First-principles data

| compound | symmetry | system | theory | result |
|---|---|---|---|---|
| Pd3Zn2Ca | P6/mmm | - | PET-OMat-S (machine-learned potential) | bulk modulus 94 GPa |
| TaScGe4(110) surface | F222 | 6.6 Å film | r2SCAN | theoretical band gap 0.00 eV |
| B31 NiSi(001) surface | - | 13.8 Å film | r2SCAN | density of states within about 0.2 eV of the Fermi level 0.389 states/eV per atom |
| InAl3P2Sb2 | Cm | - | PBEsol | theoretical band gap 0.72 eV |